{"formula": "Ba3SeTe2", "sg": "P-3m1, #164", "xc": "DFT-r2SCAN", "phonon-induced slope of Eg(T) at room temperature without thermal expansion [meV/K]": -0.41, "electron-phonon zero-point renormalization of the band gap (fixed lattice) [meV]": -83, "constant-volume vibrational band-gap renormalisation at room temperature [meV]": -174}